Computed values

We ran r2SCAN meta-GGA on La2RhCu3Sb4 (space group P-4m2) and found that its formation energy is -0.6 eV/atom.
We ran r2SCAN meta-GGA on LiTaOsGe (space group F4̄3m, cubic) and found that its formation energy is -0.4 eV/atom.
We ran r2SCAN meta-GGA on NaNb₃O₈ (sodium triniobate) (space group Pmmn, orthorhombic) and found that its formation energy is -2.8 eV/atom.
We ran r2SCAN+rVV10 on CsCuMnSe2 (space group Cmme) and found that its formation energy is -0.9 eV/atom.
When Y₂ScGe₂ (space group Immm, orthorhombic) is calculated with r2SCAN meta-GGA, the formation energy is -0.9 eV/atom.
We ran r2SCAN+rVV10 on C₁₁H₁₄N₂O₃ (space group P1, triclinic) and found that its formation energy is -0.2 eV/atom.
We ran r2SCAN meta-GGA on RbMgCdF₆ (space group C2/m, monoclinic) and found that its formation energy is -2.7 eV/atom.
When Hf2NiB2 (space group Cmmm) is calculated with r2SCAN meta-GGA, the formation energy is -0.8 eV/atom.
When La₄Ge₂Sb (space group I4̄2d, tetragonal) is calculated with r2SCAN meta-GGA, the formation energy is -1.1 eV/atom.
We ran r2SCAN+rVV10 on Tl2SiS3 (space group C2/m) and found that its formation energy is -0.7 eV/atom.
We ran r2SCAN meta-GGA on La2MgZn4Si3 (space group P-4m2) and found that its formation energy is -0.5 eV/atom.
We ran r2SCAN meta-GGA on CuMn₂Se₄ (space group Fd3̄m, cubic) and found that its formation energy is -0.7 eV/atom.
When ScMgGa (space group P6₃/mmc, hexagonal) is calculated with r2SCAN meta-GGA, the formation energy is -0.5 eV/atom.
When RuPdAl₂ (space group Fm3̄m, cubic) is calculated with r2SCAN meta-GGA, the formation energy is -0.8 eV/atom.
When CsRbLi4As2 (space group Pmm2) is calculated with r2SCAN+rVV10, the formation energy is -0.7 eV/atom.
When TiNi₆Ga (space group P4/mmm, tetragonal) is calculated with r2SCAN meta-GGA, the formation energy is -0.4 eV/atom.
When IrPtGe (space group F4̄3m, cubic) is calculated with r2SCAN meta-GGA, the formation energy is -0.3 eV/atom.
When Sr2Zn4In3Al (space group P-4m2) is calculated with r2SCAN meta-GGA, the formation energy is -0.3 eV/atom.
We ran r2SCAN+rVV10 on BaMgAgSb2 (space group I-4m2) and found that its formation energy is -0.7 eV/atom.
When Ba₁₂AgAu₅ (space group C2/m, monoclinic) is calculated with r2SCAN+rVV10, the formation energy is -0.4 eV/atom.
We ran r2SCAN+U on K₂Co(NO₂)₂Cl₂ (space group P1̄, triclinic) and found that its formation energy is -1.1 eV/atom.
When CuAgZn4 (space group P4/mmm) is calculated with r2SCAN meta-GGA, the formation energy is 0.0 eV/atom.
When SrMgAlSn₂ (space group I4̄m2, tetragonal) is calculated with r2SCAN meta-GGA, the formation energy is -0.4 eV/atom.
When Zr3FeAl3Ge2 (space group P-62m) is calculated with r2SCAN meta-GGA, the formation energy is -0.6 eV/atom.
When Pr4Bi3 (space group I-43d) is calculated with r2SCAN+rVV10, the formation energy is -1.1 eV/atom.
We ran r2SCAN meta-GGA on ordered BaGe₀.₅Si₁.₅ (space group Fmmm, orthorhombic) and found that its formation energy is -0.4 eV/atom.
When SrAg₂RhF₈ (space group P2/m, monoclinic) is calculated with r2SCAN meta-GGA, the formation energy is -2.2 eV/atom.
When CsGaUS₄ (space group P2₁/m, monoclinic) is calculated with r2SCAN+rVV10, the formation energy is -1.5 eV/atom.
We ran r2SCAN+rVV10 on Ir4SnBi12 (space group Im-3) and found that its formation energy is 0.0 eV/atom.
We ran r2SCAN meta-GGA on Na₃LuSi₂O₇ (space group P6₃/m, hexagonal) and found that its formation energy is -2.9 eV/atom.
When Ba₂AuAs₃ (space group Fmmm, orthorhombic) is calculated with r2SCAN+rVV10, the formation energy is -1.0 eV/atom.
We ran r2SCAN meta-GGA on NiRuSi2 (space group P21) and found that its formation energy is -0.6 eV/atom.